Ba3SrSn2O8 (space group Amm2) / rigid-ion Morse (force field) / cell volume per atom: 16 Å³ per atom
tetragonal V2RuSi2 (space group P4/mbm, No. 127) / DFT (r2SCAN) / cell volume per atom: 13 Å³ per atom